Simulation summary

| Crystal | System | Theory | Remark | Log10 of the uptake rate on Ru(0001) over that on SiO2 (150 °C) | Log10 of the uptake rate on Ru(0001) over that on SiO2 (250 °C) | Log10 of the uptake rate on Ru(0001) over that on SiO2 (350 °C) |
|---|---|---|---|---|---|---|
| bare Ru(0001) surface relative to amorphous SiO$_{2}$ with 4.1 OH nm⁻² | initial uptake of tetrakis(dimethylamido)molybdenum with no inhibitor, precursor at 10 Pa | transition-state theory on rev-vdW-DF2//r2SCAN+rVV10 (no better than guessing on published processes) | this method missed its lab check on sticking probabilities; first steps on ideal surfaces, not a film's selectivity; one patch of a glass that a learned potential made; the slab has a lower form; this approach missed its lab check on selectivity; uptake on Ru(0001) may be too high; uptake on SiO2 may be too high | 0.0 | 0.0 | 0.0 |